Mg-substituted m-phase HfO2 (P21/c) with a Mg cation fraction of 6.25% and a compensating O-vacancy fraction of 3.12% (clamped to the polar phase's (111) plane at -2% biaxial strain, in its own lowest orientation, one quasi-random Hf30Mg2O62 cell) was studied in r2SCAN+rVV10 (remark: the monoclinic phase is strongly distorted), where its density equals 9.810 g/cc and its effective polar vibrational mode frequency equals 309 cm^-1.
Cl diffusion along the Σ5(210)[001] STGB in fcc Ag was studied in PBEsol (remark: the same calculation in r2SCAN missed its lab check), where its ΔE for moving the solute from its most stable bulk Ag site to the segregation site (negative = downhill) equals -0.67 eV.
Within PBEsol ΔSCF on r2SCAN+rVV10 geometries, a Si atom (in a molecule with no bond to the surface; bonded to O and 3 C) of intact adsorbed SiMe3(OEt) on silicon (100) surface (2×1) whose dimers each carry one hydrogen atom and one OH group, with all the groups on the same side of the row (coverage 0.85 per nm²) (remark: its lab check passed, but had no case like this; the surface is metastable, as it has a lower form) is found to have a Si 2p3/2 binding energy (referenced to the vacuum level of the adsorbate-free surface, calibrated to one measured line) of 106.19 eV and a Si 2p3/2 relative binding energy (substrate line set to zero) of 2.48 eV.
Within r2SCAN, a Ga atom (bonded to 4 O; 2.90 Å from the defect) at an O vacancy (charge +2; the missing O was bonded to 4 In; nearest metals In at 2.5 Å, In at 2.6 Å, In at 2.7 Å, In at 2.8 Å and Ga at 2.9 Å) in amorphous In-Ga-O with In:Ga = 3:1 (remark: not checked against measurements; a learned potential made the glass; without the cell's charged background, about 0.2 eV higher per unit of positive charge; with the core hole its sign may differ) is found to have a Ga 1s binding energy shift in the initial-state approximation, relative to the Ga mean in the pristine film of -0.02 eV and an initial-state gallium 1s core-electron binding energy minus that of the same atom without the defect of -0.19 eV.
Within HSE06, the tungsten interstitial in alpha-Al2O3 (net spin 0 μB at charge +6 and 1 μB at charge +5, in a metastable form at charge +5) (remark: the same atoms are lower as another defect; one charge is never the lowest (negative U); an unsure charge correction; such values missed their lab check) is found to have a luminescence band width at 0 K for capture of an electron by the defect with charge +6 of 0.75 eV.
Within r2SCAN, Ir_i migration in W2N [#141] is found to have a QTAIM (Bader) net atomic charge of Ir at the saddle point of -1.04 e, a magnetic moment of Ir at the transition state of 0 μ_B, a saddle-point relaxation volume of 27.4 Å³, a shortest Ir-W interatomic distance at the saddle point of 2.24 Å and a shortest Ir-N interatomic distance at the saddle point of 2.65 Å.
A free-standing 1 nm diameter [100] nanowire of Co [Fm-3m] (26 atoms per repeat) was studied in PBEsol, where its average relaxation-induced bond strain with respect to the ideal as-cut geometry equals -1.6 % and its maximum wire width measured from nucleus to nucleus equals 9.0 Å.
N on O's site next to N on O's site in bixbyite In2O3 [Ia-3] (charge +2, spin 1, about C2 symmetry, nucleus: N with 1 N at 1.29 Å and 3 In at 2.25 to 2.47 Å, part of the defect and with the most spin, mean of 2 alike) was studied in r2SCAN on HSE06 geometries (remark: in a test radical the isotropic part was over 25% off the all-electron value), where its isotropic hyperfine parameter A_iso of ¹⁴N equals 22.7 MHz and its dipolar hyperfine coupling T of ¹⁴N (A∥ = A_iso + 2T) equals -11.1 MHz.